r2SCAN+rVV10 run on wurtzite ZnO (101̄0) slab model (space group P63mc, 6 cation layers, no substrate), 2 × 1 lateral supercell, no passivation, Ga_Zn ×1 and N_O ×1 per 34 Å² cell, dopants in the second cation plane (remark: not checked against measurements) finished: d_min(Ga–N) = 1.86 angstrom, mean bond-vector change far from the dopant atoms = 0.01 angstrom